DFT results

clean anatase-TiO2(101) slab, C atom (bonded to O and Mo; one of 6 alike) of intact adsorbed Mo(CO)6, coverage 0.86 per nm² by PBEsol ΔSCF on r2SCAN+rVV10 geometries (remark: its lab check passed, but had no case like this) => C 1s core-level binding energy (CLBE, from the surface's pre-adsorption vacuum level, aligned to one measured peak) 293.13 eV
vacant oxygen site near the boundary between amorphous Al2O3 and the (-201) face of β-phase Ga2O3, 5.0 Å into the amorphous Al2O3 from interface 1, at a site bonded to 3 Al by HISS (remark: one site in one model; one charge is only metastable; a lower structure may be missing; the same calculation in HSE06 missed its lab check) => thermodynamic transition level ε(+2/+1) relative to the β-Ga2O3 VBM 5.72 eV
the third transition state in the aqueous cleavage of the Ge-O bond of GeF3-OSi(OH)3 (a cluster model of a silicate of Ge) by H3PO4, 3 further explicit waters, etchant at 1 mol/L, associative path; at this point: Ge-O forms by B3LYP-D4/C-PCM => d(Ge–O) for the bond to the leaving group 1.787 Å, magnitude of the imaginary frequency ν‡ 70 cm-1, d(Ge–O) of the forming bond 3.076 Å, angle of the bond being formed to the leaving-group bond 77 deg
sapphire (aluminum oxide), Zr substitutional on Al paired with a La substitutional on Al, charge 0, spin 1/2, about C3 symmetry, nucleus: Al with 6 O at 1.84 to 2.01 Å, 3.56 Å from the atom with the most spin, mean of 3 alike by PBEsol on HSE06 geometries (remark: the isotropic part lacks core polarization) => isotropic hyperfine parameter a for ²⁷Al 3.48 MHz, b(²⁷Al) = (A_∥ − A_iso)/2 0.53 MHz
non-crystalline In–Ga–Zn oxide with [In]:[Ga]:[Zn] = 2:1:2, O atom (neighbours Ga at 1.86 Å (which has 5 O), Zn at 2.01 Å (4 O), In at 2.08 Å (5 O)), defect-free, quenched sample 5 by r²SCAN (remark: not checked against measurements; a learned potential made the glass) => initial-state O 1s binding energy relative to the average for oxygen in the defect-free film -0.25 eV
amorphous In-Ga oxide (In:Ga = 1:5), O atom (bonded to 2 Ga; 3.20 Å from the defect) at an O vacancy holding two H (charge 0; as two H on metals; the missing O was bonded to 3 Ga; nearest metals Ga at 1.9 Å, Ga at 1.9 Å, Ga at 2.1 Å, Ga at 3.1 Å and Ga at 3.6 Å) by LAK on r2SCAN geometries (remark: such values missed their lab check; a learned potential made the glass) => ¹⁷O NMR quadrupolar coupling parameter C_Q 5.55 MHz
gaseous WF5(NiPr2)⁻, doublet, anion of: (diisopropylamido)pentafluorotungsten by ωB97X-D3(BJ) => shortest distance from the central tungsten atom to a ligand fluorine atom 1.898 Å, max. central atom-ligand distance d(W-F) 1.960 Å, r(W-N) 1.967 Å, narrowest F–W–F angle 86 deg, largest ∠F–W–F 176 deg, min ∠F-W-N 91 deg
short-circuited Rh(111)/Hf0.5Zr0.5O2(111)/Rh(111) capacitor with the film in the ferroelectric Pca2_1 phase, 10 cation planes thick, ordered alloy, fcc Rh strained to fit the film, abrupt single-domain model, polarization counted from cubic fluorite, at the interface that the polarization points toward by r2SCAN+rVV10 (remark: not checked against measurements) => areal density of Hf(film)–Rh(electrode) contacts 13.3 per nm², minimum d(Hf–Rh) across the interface (film Hf, electrode Rh) 2.91 Å, interatomic distance averaged over Hf(film)···Rh(electrode) contacts 3.24 Å